Computed values

compound & symmetry & method & result \\
\hline
Al1 Au3 Cu4 & P4/mmm, tetragonal & r²SCAN & DOS at EF 0.27 per eV per atom \\
Cd1 Cu2 Ge1 Se3 Te1 & Cm, monoclinic & r2SCAN+rVV10 & slope of Eg versus pressure 50.7 meV/GPa; computed band gap volume deformation potential -3.21 eV; computed dE_g^dir/d ln V -3.21 eV; inverse volume compressibility 63.3 GPa \\
D023-VAl₃ & I4/mmm, tetragonal & r²SCAN & ε′(633 nm) 8.7; ε2 at 633 nm 25 \\
Hf1 Rh2 & Pnma, orthorhombic & r²SCAN & formation energy from the elements -0.87 eV per atom \\
Sr2PdSn8 & P4/mmm & r²SCAN & formation energy from the elements -0.33 eV per atom \\
F8 Ge2 Zr1 & C2/m, monoclinic & r2SCAN+rVV10 & E above hull 78 meV/atom; cohesive energy Ec 4.92 eV per atom; ρ 3.90 g cm⁻³ \\
F4 K2 Mn1 O3 P1 & P2₁/c, monoclinic & r2SCAN+U shifted to the HSE06 gap & long-wavelength refractive index 1.49; optical permittivity ε_opt 2.23; real refractive index (589 nm) 1.51; double refraction at long wavelengths 0.046; birefringence at a wavelength of 589 nm 0.051; V-number 50 \\
Ac2 Al3 Si1 & Pmm2, orthorhombic & r²SCAN & reflectance at a wavelength of 450 nm 48 %; reflectance at a wavelength of 550 nm 47 %; reflectance at a wavelength of 633 nm 52 %; reflectance at a wavelength of 650 nm 52 % \\
Cl1 Li2 Rb1 Te1 & I4mm, tetragonal & r2SCAN+rVV10 shifted to the HSE06 gap & long-wavelength refractive index 1.90; optical permittivity ε_opt 3.62; real refractive index (589 nm) 1.97; double refraction at long wavelengths 0.011; birefringence at a wavelength of 589 nm 0.019; V-number 17 \\
Ba1 In4 La5 & P4/mmm, tetragonal & r²SCAN & plasma energy 2.28 eV; vF,rms 3.32 ×10⁵ m/s; ρ0λ product 38.2 ×10⁻¹⁶ Ω m²; ħω_p,min 0.96 eV; maximum plasma energy ħω_p 2.70 eV; resistivity–mean free path product along the best axis 27.7 ×10⁻¹⁶ Ω m² \\
As4 Cu6 Sr1 & I4/mmm, tetragonal & r²SCAN & hyperbolic bandwidth 0.00 eV; mean imaginary part of the interband dielectric function from 800 to 2500 nm 20 \\
Am2 Mn1 O7 Sb1 & Imma, orthorhombic & HSE & computed lowest direct bandgap 0.69 eV \\